DFT results

OFR2 run on ScRu2As2 in I4/mmm finished: mean atomic volume = 16.6 Å3/atom
HSE06 run on Ba3As2Sb in P-62m, No. 189, -1.2% (10-10) biaxial strain finished: mean atomic volume = 38.0 Å3/atom